First-principles data

Pb2Sn2SeTe3 (space group R3m), -1% biaxial strain in the (0001) plane by PBEsol0 => theoretical electronic band gap 0.95 eV
Ti₂Se (space group P6₃/mmc) by SCAN => theoretical electronic band gap 0.00 eV
Ba₂Ag₂Se₃ (space group C2/m) by HSE06 hybrid DFT => theoretical electronic band gap 2.02 eV
TaZr₂CN₂ (space group I4mm) by HSE06 hybrid DFT => theoretical electronic band gap 0.00 eV
NbTaW₂Si₂ (space group Fmm2) by HSE12s => theoretical electronic band gap 0.00 eV
CuCdGaS₃ (space group Cm), biaxial ε_∥ = -3%, (001) plane by PBE0 => theoretical electronic band gap 2.17 eV
ZrTi2Al4 (space group I4/mmm) by r2SCAN+rVV10 => theoretical electronic band gap 0.00 eV
HfZrNbTe₆ (space group P3m1), +1.6% biaxial strain parallel to (0001), zero out-of-plane strain by HSE06 hybrid DFT => theoretical electronic band gap 0.00 eV
Ba₄Hf₃O₁₀ (space group I4/mmm) by r2SCAN+D3(BJ)-ATM+SOC => theoretical electronic band gap 4.18 eV
ordered Mg₀.₇₅Zn₀.₂₅O (space group C2/m), biaxial ε_∥ = +1.6%, (010) plane by SCAN0 => theoretical electronic band gap 6.16 eV
Li2TlP (space group Fm-3m) by r2SCANh => theoretical electronic band gap 0.38 eV
Ga₂S₂Te (space group I4₁md) by WC => theoretical electronic band gap 1.91 eV